## CaAl2Se4 (I422)
LDA results
remark: doubtful
hole eff. mass (directional harmonic avg.): 0.585 m_e